First-principles data

| compound | space group | functional | mean atomic volume [Å³/atom] |
|---|---|---|---|
| monoclinic Au2SbO3 | P21/c, monoclinic | r2SCAN+rVV10 | 13.3 |